compound & space group & theory & remark & enthalpy of mixing ΔH$_{mix}$ from the Fd-3m end members PuZn$_2$ and PuGa$_2$ [meV atom⁻¹] \\
\hline
Ga$_3$Pu$_2$Zn & R-3m & TM & doubtful: it includes the strain energy of another functional's geometry & -22.94 \\